1. tetragonal SrTiO3(001) with a SrO top layer, initially bare, after 0.8 HBr per nm² are adsorbed, in-plane supercell area: 1.21 nm2: r2SCAN+rVV10 (remark: from a provisional projection) mean ICOHP of the intact back bonds to Sr, Ti before the modification (surface O bonded to 1 H of the added atoms) -2.29 eV, mean ICOHP of the intact back bonds to Sr, Ti after the modification (surface O bonded to 1 H of the added atoms) -1.36 eV